1. Pb3S2Br2 in C2/m, (001) surface, 7.6 Å film: HSE CBM depth below vacuum 3.60 eV